crystal & system & theory & remark & migration barrier of the pair of substitutional S and a vacancy on Cu sites (along [-101]) [eV] & migration barrier of the pair of substitutional S and a vacancy on Cu sites (along [1-21]) [eV] \\
\hline
S diffusion along the coincidence interface of Cu(111) with N-terminated WC-type TaN(0001) & matched at 4:3 surface cells, rotated by 30°, TaN strained by -0.6% and -0.6% & PBEsol & the same calculation in r2SCAN missed its lab check; an idealized interface & 0.89 & 0.89 \\